Calculated properties

When a freestanding sheet of Hf2PSe2 (space group R-3m) (1 layer) is calculated with DFT-LDA, the cleavage energy is 0.3 J/m².
We ran r²SCAN+D3(BJ) on a freestanding sheet of BiRhBr6 (space group C2) (1 layer) and found that its cleavage energy is 0.2 J/m².
We ran DFT-LDA on a sheet of Mg2BrI3 (space group Pm) (3 layers) and found that its cleavage energy is 0.2 J/m².
We ran SevenNet-0+D3(BJ) (machine-learned potential) on a freestanding sheet of Na2PdCl6 (space group R-3) (3 layers) and found that its cleavage energy is 0.3 J/m².
We ran r²SCAN+D3(BJ) on a freestanding sheet of LaFAt2 (space group R3m) (2 layers) and found that its cleavage energy is 0.2 J/m².
When a freestanding sheet of W4SnS10 (space group Cm) (2 layers) is calculated with rVV10, the cleavage energy is 0.5 J/m².
When a sheet of In3GaSe3S (space group Pmc21) (1 layer) is calculated with PET-OMat-S+D3(BJ) (machine-learned potential), the cleavage energy is 0.3 J/m².
We ran HSE06+D3 on a freestanding sheet of HfSe3 (space group P2_1/m) (1 layer) and found that its cleavage energy is 0.3 J/m².